Calculated properties

With rev-vdW-DF2, we obtain for CH3CH(CH3)NCHCHNH(a) → CH3CH(CH3)NCHCHN(a) + H(a) on NiSi(111)-Ni/Si a length of the breaking N-H bond in the transition state of 1.46 Å, a TS imaginary mode frequency with a frozen slab (absolute value) of 1234 1/cm, a net adsorbate charge at the transition state from Bader analysis of -1.88 e and a ZPE correction to the forward barrier of -0.20 eV. Calculations on the Al vacancy on Al/Sc-terminated C15 Al2Sc(110) (ideal bulk truncation, energetically most favorable termination) with r²SCAN (remark: not checked against measurements; its lowest form is Al vacancy plus Al on Sc's site plus Sc on Al's site; uses lower magnetic states in which it wasn't relaxed; this ideal face wouldn't be stable in equilibrium) yield a Vineyard attempt frequency across [-110] of 29 THz and an imaginary frequency of the transition state across [-110] (absolute value) of 2.9 THz. Calculations on the elementary step COOH* + * → CO* + OH* on Mo(110) with harmonic transition-state theory on optB88-vdW//rev-vdW-DF2 (remark: the same calculation in rev-vdW-DF2 missed its lab check on barriers) yield a lg(k_fwd/s⁻¹) at 200 °C of 9.9, a lg(k_fwd/s⁻¹) at 300 °C of 10.4, a lg(k_fwd/s⁻¹) at 400 °C of 10.8 and a log10 of the site-normalized backward rate constant in s⁻¹ at unit coverages, 300 °C of -1.5. With r²SCAN, we obtain for an O atom (bonded to 1 In and 3 Zn; 3.90 Å from the defect) at interstitial H (charge -1; as a hydroxyl; nearest metals In at 2.3 Å, Zn at 2.4 Å, Zn at 2.6 Å, In at 2.7 Å and Zn at 2.7 Å) in non-crystalline In-Zn oxide of metal composition In:Zn = 1:3 (remark: not checked against measurements; a learned potential made the glass; it may ionize in a larger cell; metals trap two of the electrons, and in HSE06 such forms are almost never as stable as charge +1; without the cell's charged background, about 0.2 eV higher per unit of positive charge; with the core hole its sign may differ) an initial-state ΔBE(O 1s) vs. the O mean in the defect-free film of 0.35 eV and a ΔE_B(O 1s, initial state) with respect to the same site in the defect-free cell of 0.27 eV. Calculations on Cu migration by the vacancy mechanism in TiAlN2 in I41/amd (an ordered alloy, on N's site, paired with a vacancy of N) with PBEsol on r2SCAN geometries (remark: not checked against measurements; activation energies built on it missed their lab check) yield a migration barrier in all three dimensions of 3.33 eV and a peak energy of the highest impurity–vacancy exchange step, measured from the most strongly bound impurity–vacancy pair of 1.54 eV. With GGA-PBEsol, we obtain for a single W adatom on monolayer MoS2 (unreacted with the surface) (remark: the same calculation in r2SCAN+rVV10 missed its lab check; rests on an intact structure that is metastable against reacting with the surface) an atomic binding energy to the surface, referenced to the atom in vacuum (positive if bound) of 2.55 eV. With PBEsol ΔSCF on HSE06 geometries, we obtain for an Al atom (bonded to 4 O at 1.75 to 1.80 Å; 2.4 Å from the defect's centre; 4.2 Å into the amorphous Al2O3 from the interface) at an O vacancy (charge +2; 4.4 Å into the amorphous Al2O3 from the interface) in a stack of a-Al2O3/a-SiO2 stack (remark: atoms' shifts narrowly missed their lab check; one small model of the interface; includes a wider rearrangement of the stack; the frozen core made Al's shifts 12% off in test molecules) a contribution of final-state screening to the aluminum 2p XPS shift compared with the same atom without the defect of -0.15 eV. Calculations on the oxygen–technetium neutral-atom pair in isolation (μ < 0 if Tc is δ−, lowest-energy electronic solution found) with scalar-relativistic r2SCAN yield a μ(R = 0.45 Å) of -1.93 D, a μ(R = 0.5 Å) of -2.98 D, a μ(R = 0.6 Å) of -4.78 D, a μ(R = 0.7 Å) of -3.94 D, a μ(R = 0.8 Å) of -3.73 D and a μ(R = 0.9 Å) of -3.33 D. Calculations on a Mo-for-Si substitution in tantalum disilicide in P6_222 with r²SCAN (remark: not checked against measurements) yield a heat of solution of molybdenum (references: bulk Mo and bulk Si) of 2.35 eV. With rev-vdW-DF2//r2SCAN+rVV10, we obtain for the reaction OH* + Hacac → acac* + H2O (Hacac = acetylacetone (enol)) on β-Si3N4(0001) with 6.0 OH and 6.0 NH per nm² (1.50 nm² cell) (remark: not checked against measurements; the slab has a lower form) a ΔE_r for forming the adsorbed products from the non-interacting reactants of -0.16 eV, an energy of the separated products relative to the separated reactants of 0.22 eV and an energy of desorption of the volatile product of 0.37 eV. Calculations on Cl on C's site next to a vacancy of C in 4H-SiC in P63mc (on the hexagonal site of C and the hexagonal site of C, net spin 0 μB at charge +1 and 1 μB at charge 0) with HISS + one-dimensional multiphonon theory with HSE06 coupling (remark: the carrier changes its orbital on the way; from an extrapolated curve; near or past the s-wave limit, so it only shows fast capture; such values missed their lab check badly, and real capture can be far faster) yield an electron capture cross-section σ_n at 300 K via direct multiphonon emission, defect charge q = +1 before capture of 1.5e-13 cm². With LAK on r2SCAN geometries, we obtain for a Zn atom (bonded to 4 O; 3.90 Å from the defect) at an O vacancy holding two H (charge 0; as two H on metals; the missing O was bonded to 4 In; nearest metals In at 2.3 Å, In at 2.6 Å, In at 2.6 Å, In at 2.8 Å and Zn at 3.0 Å) in amorphous In-Zn oxide (In:Zn = 1:2) (remark: such values missed their lab check; a learned potential made the glass) a ⁶⁷Zn quadrupolar coupling constant C_Q of 14.7 MHz. Calculations on the reactant complex of the gas-phase ligand exchange Ir(acac)(cod) + AlH3 → IrH(cod) + AlH2(acac) (singlet; acac: acetylacetonate, cod: 1,5-cyclooctadiene) with r2SCAN-D4//ωB97X-D3(BJ) (remark: not checked against measurements) yield an enthalpy relative to the separated reactants at 298 K of -79.8 kJ/mol. With optB88-vdW//rev-vdW-DF2, we obtain for the elementary step CH3CC* + * → CH2CC* + H* on tetragonal MoSi2(112) with Si termination (remark: not checked against measurements; the surface itself rearranges) a reaction energy with each species adsorbed separately of 0.45 eV. With rev-vdW-DF2, we obtain for SiH2Cl on Cu(111) (remark: this method missed its lab check) a formation energy taking SiH4(g), HCl(g) and H2(g) as reference states of -1.37 eV. Calculations on anatase-phase TiO2 in which 1 Ga and 1 V replace Ti atoms in a cell of 8 formula units (space group P-42m, lowest-energy configuration sampled, fully relaxed at zero pressure) with r2SCAN+rVV10 (remark: not checked against measurements) yield a mean titanium–ligand distance of 1.942 Å, an effective CN of Ti atoms of 5.9, a mean gallium–ligand distance of 1.969 Å, an effective CN of Ga atoms of 6, a mean vanadium–ligand distance of 1.867 Å and an effective CN of V atoms of 5.9. Calculations on a C-for-O substitution next to a F-for-O substitution in monoclinic hafnium oxide (net charge 0, electron spin 1/2, host O sites with 4 bonds to Hf averaging 2.20 Å and 3 averaging 2.08 Å, symmetry close to C1) with r2SCAN on HSE06 geometries (remark: this charge is never the stable one) yield a total net spin on carbon atoms of 0.67 electrons, a total net spin on fluorine atoms of 0.00 electrons, a total net spin on hafnium atoms of 0.13 electrons and a total net spin on oxygen atoms of 0.20 electrons. With DD-PBE0, we obtain for H at an interstitial site in amorphous Ga-Zn oxide (Ga:Zn = 1:2 at. ratio) (sample #6, 156 atoms) (remark: a learned potential made the glass; not checked against measurements) a thermodynamic transition level (+1/-1) below E_C (most favorable site per charge state, only hydride configurations at q = -1) of 0.30 eV and a +1/-1 transition level depth below the conduction band edge, from the global-minimum site of each charge state of 0.30 eV. Calculations on one Rh adatom on Rh(111) with substitutional Sb at x = 0.25 in the first atomic layer with transition-state theory on PBEsol (remark: not checked against measurements; the added element's arrangement is assumed) yield a single-path hopping rate in the most favourable direction at 25 °C of 2.7e+09 s⁻¹, a single-path hopping rate in the most favourable direction at 100 °C of 9.9e+09 s⁻¹ and a single-path hopping rate in the most favourable direction at 250 °C of 4.4e+10 s⁻¹. Calculations on Au-site Li at the (111) ISF in gold in Fm-3m with RPBE on rescaled r2SCAN geometries (VASP) (remark: not checked against measurements) yield an E_seg at the site nearest the fault plane, negative for binding of 0.017 eV and a minimum segregation energy among sites near the fault, negative if attractive of 0.001 eV. With optB88-vdW//rev-vdW-DF2, we obtain for the reaction cyclo[C(CH2CH3)CH(O)CHCHCHCH]* → PhEt* + O* on Ru(10-15) (PhEt: ethylbenzene) (remark: the same calculation in rev-vdW-DF2 missed its lab check) a forward barrier E_a,fwd, referenced to the adsorbed reactant of 0.16 eV. With HSE06 ΔSCF, we obtain for an As atom (bonded to 1 Al at 2.45 Å and 3 Ga at 2.46 Å; 7.8 Å into the Al0.25Ga0.75As from the interface) in a stack of pseudomorphic Al0.25Ga0.75As/GaAs(001) (remark: atoms' shifts narrowly missed their lab check; one small model of the interface; the alloy is an ordered stand-in; includes this model's interface dipole) an As 3d binding energy shift relative to the average inside the GaAs layer of -0.03 eV. With LAK + Landauer transport, we obtain for the Σ21 (4-21)[11-2] symmetric tilt grain boundary in bcc Nb (remark: the same calculation in r2SCAN missed its lab check) a RA product of 0.600 fΩ m², a R̄ of 52.9 % and a conductance per area from the Landauer formula of 0.8805 ×10¹⁵ S/m². Calculations on elimination of a neutral Cl atom from gaseous GaCl3(AsH3)⁻ (a loosely bound anionic complex) to form GaCl2(AsH3)⁻ with ωB97M-V//ωB97X-D3(BJ) (remark: not checked against measurements) yield a reaction energy for dissociation at 0 K of 2.92 eV. With PBEsol on HSE06 geometries, we obtain for a Sn-for-In substitution next to a Zn-on-Ga antisite defect in IGZO in P2/m (Ga and Zn ordered in rows, charge +1, spin 1/2, on the In site with 6 O at a mean 2.19 Å, about Cs symmetry, nucleus: Sn with 6 O at 2.07 to 2.11 Å, part of the defect, 5.81 Å from the atom with the most spin) (remark: not a gapped ground state in this method; the isotropic part lacks core polarization) an isotropic ¹¹⁹Sn hyperfine coupling constant A_iso of 16.1 MHz and an anisotropic ¹¹⁹Sn hyperfine coupling constant b (A∥ = a + 2b) of -0.32 MHz. With PBEsol (partly with r2SCAN force constants) + T-matrix and Boltzmann transport, we obtain for a Se-for-N substitution in wurtzite aluminum nitride in P6_3mc (+1 charge state, 1 × 10²⁰ defects per cm³, excluding scattering by free carriers, isotropic average) (remark: the same calculation in r2SCAN missed its lab check on dopants that give free carriers; the defect's scattering is probably a little low) a relative lowering of the 300 K lattice thermal conductivity of 62 % and an increase in inverse thermal conductivity at 300 K of 5.3 m K/kW. Calculations on the C11b WSi2 (201)[010] symmetric tilt grain boundary with RPBE (remark: not checked against measurements; a lower structure may exist) yield a work of separation, W_sep of 3.03 J/m². Calculations on the gas-phase dissociative ionization e⁻ + SiMe(OMe) → Si(OMe)⁺ + CH3 + 2 e⁻ with CCSD(T)//ωB97X-D3(BJ) (remark: not checked against measurements) yield a thermochemical onset at 0 K of 9.35 eV. With ωB97M-V/C-PCM//B3LYP-D4, we obtain for the aqueous cleavage of the Si-O bond of Si(OH)3-OTi(OH)3 (a cluster model of a silicate of Ti) by acid hydrolysis with H3O⁺ (3 further explicit waters, etchant at 1 mol/L, associative path) (remark: this method missed its lab check; the metal has fewer neighbors than in many solids, so may react far more easily than its film; the metal may hold too few waters; forms with a further bridge, which can be much lower, were left out) a ΔG‡ at 25 °C (maximum rise in G from the reactants or any prior minimum) of 73.2 kJ/mol and a log10 of the pseudo-first-order Eyring rate constant per bond in s⁻¹ at 25 °C and 1 mol/L etchant of 0.0. Calculations on MAX-phase GaV2C with GGA-PBEsol yield a cell parameter a of 2.9003 Å and a unit cell dimension c of 12.7235 Å. Experiment gives it a = 2.93, c = 12.84 Å (MAX phase). Calculations on a Re-on-Al antisite defect in AlRe2 in I4/mmm with RPBE + defect scattering theory (remark: not checked against measurements) yield an average residual resistivity per at.% over crystal directions, dilute limit of 21.9 μΩ cm per at.%. With harmonic transition-state theory on RPBE//rev-vdW-DF2, we obtain for the surface reaction CH2CN(CH2)CH2_ads → CH2CNCH2_ads + CH2_ads on NiSi2(111), Si termination a lg(k_fwd/s⁻¹) at 200 °C of -4.6, a lg(k_fwd/s⁻¹) at 300 °C of -1.5, a lg(k_fwd/s⁻¹) at 400 °C of 0.7 and a log10 of the site-normalized backward rate constant in s⁻¹ at unit coverages, 300 °C of 3.1.